DFT results

W2MoSiC4 (P3m1), P3m1 order with 40% unlike pairs by r2SCAN → unit-cell edge length a 3.125 angstrom, c 11.45 angstrom, density ρ 9.258 g/cc, average nearest-neighbor distance ⟨d$_{NN}$⟩ 1.961 angstrom
Bi$_3$SbSe$_3$ (P2$_1$/m, no. 11) by HSE06 → unit-cell edge length a 9.005 angstrom, cell parameter along the b axis 4.232 angstrom, c 12.27 angstrom, density ρ 7.007 g/cc, average nearest-neighbor distance ⟨d$_{NN}$⟩ 2.805 angstrom, ∠(a, c) of the conventional cell 91.93 deg
Mg$_2$CuScS$_4$ (Fmm2, no. 42) by HSE06 → unit-cell edge length a 7.871 angstrom, cell parameter along the b axis 7.872 angstrom, c 11.37 angstrom, density ρ 2.691 g/cc, average nearest-neighbor distance ⟨d$_{NN}$⟩ 2.400 angstrom
Ca2Si3O8 (C2/m), -1% biaxial strain in the (001) plane by HSE06 → unit-cell edge length a 10.90 angstrom, cell parameter along the b axis 5.524 angstrom, c 4.691 angstrom, density ρ 3.639 g/cc, average nearest-neighbor distance ⟨d$_{NN}$⟩ 1.833 angstrom, min. Ca–1NN distance 2.223 angstrom
AlGa$_3$Te$_3$Se (Cm, no. 8), (001)-plane biaxial strain: -0.5% by HSE06+D3 → unit-cell edge length a 6.879 angstrom, cell parameter along the b axis 3.976 angstrom, c 17.15 angstrom, density ρ 4.941 g/cc, average nearest-neighbor distance ⟨d$_{NN}$⟩ 2.535 angstrom, min. Ga–1NN distance 2.442 angstrom
TiNb$_2$Mo$_3$ (Cmmm, no. 65) by r2SCAN → unit-cell edge length a 4.521 angstrom, cell parameter along the b axis 13.58 angstrom, c 3.200 angstrom, density ρ 8.815 g/cc, average nearest-neighbor distance ⟨d$_{NN}$⟩ 2.760 angstrom, min. Mo–1NN distance 2.750 angstrom
TaCu$_5$ (P$\bar{6}$2m, no. 189), under uniaxial strain of +2% in the [0001] direction by r2SCAN → unit-cell edge length a 4.470 angstrom, c 4.432 angstrom, density ρ 10.80 g/cc, average nearest-neighbor distance ⟨d$_{NN}$⟩ 2.571 angstrom, min. Ta–1NN distance 2.581 angstrom, d$_{max}$ from Ta to its first coordination shell 2.683 angstrom
Sr$_2$Zn$_3$Ga$_4$Si (P$\bar{4}$m2, no. 115), (001)-plane biaxial strain: +0.8% by r2SCAN → unit-cell edge length a 4.354 angstrom, c 10.70 angstrom, density ρ 5.554 g/cc, average nearest-neighbor distance ⟨d$_{NN}$⟩ 2.711 angstrom, min. Ga–1NN distance 2.523 angstrom, d$_{max}$ from Ga to its first coordination shell 2.596 angstrom